Computed values

Formula  Space group  System  Theory  Remark  Surface formation energy [J m-2]  experiment
LaYO3  P21/m  (010) surface, 7.5 Å film  DFT-LDA  -  1.4  -
BaNiS₂  P4/nmm, no. 129  (100)-oriented surface, d_slab = 8.7 Å  DFT (PBEsol)  -  0.7  -
RuNiAl₂  P4/mmm, no. 123  (110)-oriented surface, d_slab = 6.3 Å  DFT (PBE)  doubtful: it includes the strain energy of another functional's geometry  1.9  -
TiPdSi2  P21/m  (010) surface, 5.3 Å film  PET-OMAD-S (machine-learned potential)  -  1.4  -
C11b MoSi₂  -  (001)-oriented surface, d_slab = 11.8 Å  PET-OMat-S (machine-learned potential)  -  2.1  -
MgO  -  (110)-oriented surface, d_slab = 6.0 Å  r2SCAN+D4  doubtful: it includes the strain energy of another functional's geometry  2.6  MgO (Fm-3m): mean surface energy 1.04 J/m² (powder, heat of solution)
NbMo₂  Fmmm, no. 69  (100)-oriented surface, d_slab = 4.8 Å  WC  doubtful: it includes the strain energy of another functional's geometry  3.4  -
NiCu₂  C2/m, no. 12  (110)-oriented surface, d_slab = 9.9 Å  EAM (force field)  -  2.6  -
Ca₂PI  R3̄m, no. 166  (112̄0)-oriented surface, d_slab = 12.9 Å  DFT (PBE)  -  0.7  -
MnP-type CrP  -  (100)-oriented surface, d_slab = 7.9 Å  SevenNet-0 (machine-learned potential)  -  1.9  -
CsCl-type MnRh  -  (110)-oriented surface, d_slab = 12.7 Å  r2SCAN+rVV10  doubtful: it includes the strain energy of another functional's geometry  2.4  -
HgZnSe₂  R3m, no. 160  (112̄0)-oriented surface, d_slab = 8.3 Å  DFT (PBEsol)  -  0.2  -
vacancy-ordered double perovskite Rb2SnBr6  Fm-3m  (111) surface, 6.1 Å film  PW91  doubtful: it includes the strain energy of another functional's geometry  0.1  -
RuNiAgAl₂  I4mm, no. 107  (110)-oriented surface, d_slab = 6.3 Å  DFT (PBEsol)  -  1.9  -
rhombohedral LiNbO₃  R3c, no. 161  (112̄0)-oriented surface, d_slab = 7.7 Å  DFT (PBEsol)  -  1.2  -
SrAg₂As₂  P4/nmm, no. 129  (100)-oriented surface, d_slab = 11.0 Å  DFT-LDA  doubtful: it includes the strain energy of another functional's geometry  0.9  -